First-principles data

crystal	system	functional	Hirshfeld atomic charge of Mo [e]	integrated spin density on the Mo atom (Hirshfeld partitioning)
gaseous Mo(CO)5(NMe3)⁻	doublet, in loosely held pieces, anion of: pentacarbonyl(trimethylamine)molybdenum	ωB97X-D3(BJ)	0.14	0.28